First-principles data

GeSn6C [Amm2] | PET-MAD-S 1.6 (machine-learned potential) | wavenumber of the lowest-lying optical phonon at the Brillouin zone centre (negative if imaginary): 36.68 1/cm
Rb2AsSiH [P21/m] | TPSS | directionally averaged hole effective mass (harmonic mean): 0.561 m_0
AgCuHf2K2O6 [Amm2, No. 38] | SevenNet-0 (machine-learned potential) | ΔEf: -2.15 eV atom⁻¹
MnNi5 [P-62m], -1.5% biaxial strain in the (0001) plane | DFT (PBEsol) | V/N: 10.4 Å³ per atom